DFT results

With PET-OMat-S (machine-learned potential), we obtain for Fe4Ni [C2/m] (+3% biaxial strain in the (100) plane) an energy relative to the unstrained cell of 9.377 meV/atom and a mean in-plane stress, positive in tension of -1.709 GPa.
Calculations on γ-Si3N4 (-0.8% biaxial strain in the (001) plane) with PET-OMat-S (machine-learned potential) yield an energy relative to the unstrained cell of 1.992 meV/atom and a mean in-plane stress, positive in tension of -4.787 GPa.
Calculations on cubic SrTiO3 [Pm-3m] (+2% uniaxial strain along [001], other dimensions held) with vdW-DF yield an energy relative to the unstrained cell of 3.901 meV/atom and a uniaxial stress, positive in tension of 5.140 GPa.
With PET-MAD-S 1.6 (machine-learned potential), we obtain for CsCuO2 [Cmcm] (-0.75% biaxial strain in the (001) plane) an energy relative to the unstrained cell of 0.624 meV/atom and a mean in-plane stress, positive in tension of -0.601 GPa.